DFT results

formula & symmetry & system & method & average volume per atom [Å³/atom] \\
\hline
Sc$_{2}$Au$_{3}$Ag & P4mm & - & MACE-MPA-0 (machine-learned potential) & 18.9 \\
Cd$_{2}$Be$_{2}$S$_{3}$Se & R3m & uniaxially strained by -1.5% along [1$\bar{1}$00] & MACE-MPA-0 (machine-learned potential) & 20.7 \\